First-principles data

compound & symmetry & system & method & remark & A_iso(²⁹Si) [MHz] & anisotropic ²⁹Si hyperfine constant b (A∥ = a + 2b) [MHz] \\
\hline
4H-silicon carbide & P6₃mc & Mg incorporated on the Si sublattice complexed with N incorporated on the C sublattice, 4H polytype, charge 0, spin 1/2, on the hexagonal site of C and the quasi-cubic site of Si, about C1 symmetry, nucleus: Si with 4 C at 1.85 to 1.89 Å, 1.85 Å from the atom with the most spin & HSE06 hybrid DFT & the isotropic part lacks core polarization & 29.4 & 0.44 \\
diamond cubic silicon & - & In substitutional complexed with a Pt substitutional, charge 0, spin 1/2, about Cs symmetry, nucleus: Si with 4 Si at 2.36 Å, 7.85 Å from the atom with the most spin, mean of 2 alike & r2SCAN on HSE06 geometries & the isotropic part lacks core polarization & -13.1 & -2.32 \\